compound & space group & method & result \\
\hline
LaCuSe3 & R-3c & LDA & average volume per atom 21.0 Å^3/atom \\
Rh-Fe compound Rh$_{5}$Fe & P4/mmm & HSE03 & DOS near E$_{F}$ (about ±0.4 eV) 0.830 states/eV per atom; maximum site-projected spin moment 3.544 μB \\
Zr$_{4}$B$_{3}$C & Pm$\bar{3}$m & LDA & calculated band-gap energy 0.00 eV \\
scandium palladium silicide ScPd$_{6}$Si$_{2}$ & P$\bar{6}$2m & PET-MAD-S 1.6 (machine-learned potential) & ΔH$_{f}$ -0.62 eV/atom \\